Within r2SCAN, MoRh4Pt4 [P1] is found to have a density of states at the Fermi level with spin-orbit coupling of 1.03 per eV per atom.
Within r2SCAN+rVV10, ZrInCuTe3 [#63] is found to have a CIE L* of 75, a color coordinate a* of 0.00, a b* value of 4 and a C* value in CIELAB color space of 4.